r2SCAN+rVV10 gives Rh on Bi's site in rhombohedral Bi2Se3 [R-3m] a Q_Bader(Rh), q = 0 of 0.40 e.